Simulation summary

Formula & Symmetry & Method & Result \\
\hline
PdBi2 & Fm-3m & r²SCAN+rVV10 & energy of formation -0.22 eV/atom \\
Al-doped 4H-SiC (10^20.7 cm⁻³) grown at 1600 °C with an anion share of 0.7 & - & r²SCAN & log10 of the holes per cm³ 20.70; supersaturation 0.578 eV \\